[r2SCAN] Hf4AsGeN2 [P-6m2]: phonon-limited resistivity at 300 K = 25.8 μΩ cm
[r2SCAN] ZrAgInAl [Pmmm]: phonon-limited resistivity at 300 K = 13.4 μΩ cm
[PBEsol] WMoRhPt [Pmmm]: phonon-limited resistivity at 300 K = 14.1 μΩ cm
[PBEsol] TaW2Mo5 [I4/mmm]: phonon-limited resistivity at 300 K = 4.4 μΩ cm
[r2SCAN] TiCu2Al [P4/mmm]: phonon-limited resistivity at 300 K = 28.5 μΩ cm
[PBEsol] LaZn3Ge [I4mm]: phonon-limited resistivity at 300 K = 24.3 μΩ cm
[PBEsol] BaAuSi2Ge [I4mm]: phonon-limited resistivity at 300 K = 17.2 μΩ cm
[PBEsol] BaPd2Au4 [I4/mmm]: phonon-limited resistivity at 300 K = 16.5 μΩ cm
[PBEsol] V2MoCu [Fm-3m] (remark: doubtful): phonon-limited resistivity at 300 K = 55.4 μΩ cm
[r2SCAN] WMoPt2 [I4/mmm]: phonon-limited resistivity at 300 K = 29.3 μΩ cm
[r2SCAN] CaNb2Ru3 [P4/mmm]: phonon-limited resistivity at 300 K = 30.6 μΩ cm
[PBEsol] MgRhCu2 [I-4m2]: phonon-limited resistivity at 300 K = 8.0 μΩ cm
[PBEsol] CuAuIn4 [P4/mmm]: phonon-limited resistivity at 300 K = 6.7 μΩ cm
[PBEsol] HfTi3C4 [Cmmm]: phonon-limited resistivity at 300 K = 14.3 μΩ cm
[PBEsol] ScAgSn [P63mc] (remark: doubtful): phonon-limited resistivity at 300 K = 28.3 μΩ cm
[PBEsol] Ta2NbMo3 [R-3m], on the lattice of Hf2NbMo3: phonon-limited resistivity at 300 K = 36.6 μΩ cm
[r2SCAN] MgZr2Al [I4/mmm]: phonon-limited resistivity at 300 K = 40.8 μΩ cm
[PBEsol] PtGa [P63/mmc], on the lattice of PtSn: phonon-limited resistivity at 300 K = 15.8 μΩ cm
[PBEsol] ScYPt2 [Amm2]: phonon-limited resistivity at 300 K = 21.6 μΩ cm
[r2SCAN] WRu2Ir [Ama2]: phonon-limited resistivity at 300 K = 17.9 μΩ cm
[r2SCAN] Ti2Zn2Sn [Cmmm]: phonon-limited resistivity at 300 K = 50.6 μΩ cm
[PBEsol] W2N [Pnnm], on the lattice of Nb2N: phonon-limited resistivity at 300 K = 51.9 μΩ cm; vs lab value: unstrained W2N (β, Fm-3m): resistivity 71 μΩ cm (298 K)
[PBEsol] LaIrPt [P-6m2] (remark: doubtful): phonon-limited resistivity at 300 K = 35.2 μΩ cm
[PBEsol] Ta2NbPt [Fm-3m]: phonon-limited resistivity at 300 K = 37.4 μΩ cm
[PBEsol] ScPd2Mg2 [P-3m1], on the lattice of ScPd2In2: phonon-limited resistivity at 300 K = 14.4 μΩ cm
[r2SCAN] Heusler MgSnNi2: phonon-limited resistivity at 300 K = 8.6 μΩ cm
[PBEsol] Mg4AlSn [P4/mmm]: phonon-limited resistivity at 300 K = 15.0 μΩ cm
[r2SCAN] MoCu [P21/m], on the lattice of MoAg: phonon-limited resistivity at 300 K = 29.2 μΩ cm
[r2SCAN] Sc3Sb2Te [P-3m1]: phonon-limited resistivity at 300 K = 23.8 μΩ cm
[r2SCAN] WVC2 [P-6]: phonon-limited resistivity at 300 K = 50.8 μΩ cm
[r2SCAN] Pd2Cu [I4/mmm]: phonon-limited resistivity at 300 K = 5.4 μΩ cm
[PBEsol] Zr4Ag [I4/mmm]: phonon-limited resistivity at 300 K = 54.4 μΩ cm